{"compound": "rearranged form of bare C54-TiSi₂(001), after adsorbing 7.7 Br per nm²", "system": "1.57 nm² cell", "method": "r2SCAN+rVV10", "remark": "a rebuilt layer, which a real surface needn't reach; from a provisional projection", "mean ICOHP of the intact back bonds to Si, Ti before the modification (surface Si bonded to 1 Br of the added atoms) [eV]": -2.85, "mean ICOHP of the intact back bonds to Si, Ti after the modification (surface Si bonded to 1 Br of the added atoms) [eV]": -2.20}